{"compound": "Sc2Mg3Ge", "space_group": "Pm", "method": "DFT (r2SCAN)", "average distance from the Mg site to its 12 nearest neighbors [Å]": 3.099}
{"compound": "Mg₂Al", "space_group": "C2/c", "method": "DFT (r2SCAN)", "average distance from the Mg site to its 12 nearest neighbors [Å]": 3.048}